Crystal, System, Method, Remark, Result
the reaction Rh(acac)(CO)2(g) + 5/2 H2(g) → Rh(s) + 4 CO(g) + 3 CH4(g), acac: acetylacetonate, ωB97M-V with measured sublimation enthalpies, this method missed its lab check, reaction enthalpy at 298 K -0.63 eV
the gas-phase dissociative ionization e⁻ + (COF)2 → CFCFO + O⁺ + 2 e⁻, parent molecule: oxalyl fluoride, B2GP-PLYP-D3(BJ)//ωB97X-D3(BJ), this method's mean absolute error is over its lab check's limit; a ground state's spin is unsure, thermochemical threshold at 0 K 21.35 eV